With DFT-r2SCAN, we obtain for Ti on Si's site in TaSi2 (P6222) a Bader charge of Ti of 1.17 e, a magnetic moment of Ti of 0.0 μB, a relaxation volume of 6.0 Å³, a shortest Ti-Si distance of 2.61 Å and a shortest Ti-Ta distance of 2.68 Å.

With HSE06-D3(BJ)//r2SCAN+rVV10, we obtain for the reaction O-H* + HfCp(NMe2)3 → O-Hf(C5H5)(NMe2)2* + HNMe2 (HfCp(NMe2)3 = (cyclopentadienyl)tris(dimethylamido)hafnium) at a full inhibitor layer of 3-hexyne (bound by hexyne + H* → C6H11*; 2.5 per nm²) on a-HfO₂ with an OH site density of 6.7 sites/nm² (lateral cell area: 1.19 nm²) (remark: not checked against measurements; a surface atom is drawn up, over an unknown barrier; an unconfirmed saddle; one patch of a glass that a learned potential made) a transition-state energy (relative to the separated reactants) of 1.55 eV, an activation barrier (from the adsorbed state) of 2.35 eV and a shift of the transition-state energy by the inhibitor (inhibited less uninhibited surface, each at its best site) of 3.30 eV.

With DD-r2SCAN, we obtain for W on Hf's site in HfZrO4 (Pc) (an ordered alloy, in its lowest form at each charge) (remark: the supercell may bias an open shell's anisotropy; not checked against measurements) a lowest principal value of the elastic dipole (positive if it expands the crystal) (charge +1, Fermi level at the valence band top) of -8.9 eV, a middle principal value of the elastic dipole (positive if it expands the crystal) (charge +1, Fermi level at the valence band top) of -6.8 eV and a highest principal value of the elastic dipole (positive if it expands the crystal) (charge +1, Fermi level at the valence band top) of -3.7 eV.

Calculations on the gas-phase dissociative electron attachment e⁻ + GeMe(NH2) → Ge(NH2)⁻ + CH3 with r2SCAN-D4//ωB97X-D3(BJ) (remark: not checked against measurements) yield a thermochemical threshold energy at 0 K of 2.19 eV.